DFT (r2SCAN) predicts that Ag<sub>4</sub>O<sub>5</sub>Te [I4/m, tetragonal] has a linear pressure coefficient of E<sub>g</sub> of -20.8 meV/GPa, a theoretical slope of E<sub>g</sub> versus the natural logarithm of volume of 1.79 eV, a theoretical dE_g^dir/d ln V of 0.47 eV and an incompressibility K of 86.4 GPa.